DFT results

Calculations on Sr2NiSi3 [#25] with LDA yield a formation energy of -0.56 eV per atom.
With r²SCAN, we obtain for Mg3Ni2Cu [#65] a lowest optical phonon at the zone centre (negative if imaginary) of 44.16 cm⁻¹.
With PBEsol+D3(BJ), we obtain for Ba4PBiO [#107] a calculated smallest direct gap of 0.503 eV.
Calculations on MgYScPt2 [#119] with PBEsol (remark: without LO-TO splitting) yield a highest zone-center phonon of 347 cm⁻¹.
With HISS, we obtain for Ti8Pb3Ge [#44] a density of states within about 0.4 eV of the Fermi level of 0.477 states/eV per atom.
In the lab, AlAs (cubic, F-43m) shows a smallest direct gap of 2.95 eV. Calculations on WZ aluminum arsenide with GW (G₀W₀@HSE06) yield a calculated smallest direct gap of 2.937 eV.
Calculations on Pt3TeS3Se2 [#8] with r2SCAN+D3(BJ) yield a lattice constant a of 12.02 Å, a lattice constant b of 3.700 Å, a lattice constant c of 8.187 Å, a density of 8.877 g/cm³, a mean distance to the nearest neighbour of 2.464 Å and a β of the conventional cell of 96.33 °.
Calculations on CaAg3Ga2 [#65] (-1% biaxial strain in the (001) plane) with MS2 yield a calculated band gap of 0.00 eV.
Calculations on SrTiF6 [R-3m] (-2.25% biaxial strain in the (0001) plane, other dimensions held) with SOGGA (remark: without LO-TO splitting) yield a highest zone-center phonon of 641 cm⁻¹.
With r²SCAN, we obtain for BaCu2AlS4 [I-42m] a density of states within about 0.2 eV of the Fermi level of 0.484 states/eV per atom.
With r²SCAN, we obtain for MoRu3 [#59] an electron-phonon coupling constant λ of 0.716 and an electrons' mean free path at 300 K of 3.622 nm.
Calculations on MgCdPb4S2Se4 [Cm] with PBEsol (remark: doubtful: two programs disagree under PBEsol) yield an electron effective mass of 0.18 electron masses.
With PET-OMAD-S (machine-learned potential), we obtain for Sc2GaAl2N5 [#160] an elastic constant C44 of 126.1 GPa, a Poisson's ratio (Hill average) of 0.228, a longitudinal speed of sound in a polycrystal of 9.280 km/s, a transverse speed of sound in a polycrystal of 5.510 km/s and an elastic Debye temperature of 852.9 K.
Calculations on PbTe3 [#123] with MS-PBEl yield a formation energy of -0.14 eV per atom.
Calculations on MgCdZn2S4 [#8] (+2.4% biaxial strain in the (001) plane, other dimensions held) with PBEsol (remark: without LO-TO splitting) yield a highest zone-center phonon of 323 cm⁻¹.
With r²SCAN, we obtain for NbVMo [P3m1] a density of states within about 0.2 eV of the Fermi level of 1.058 states/eV per atom, a mean Fermi velocity of 4.111 10⁵ m/s, a Drude plasma energy (mean over directions) of 6.781 eV, a Drude plasma energy (in the basal plane) of 6.828 eV, a Drude plasma energy (along c) of 6.687 eV and a resistivity times mean free path, ρλ (mean over directions) of 5.870 10⁻¹⁶ Ω m².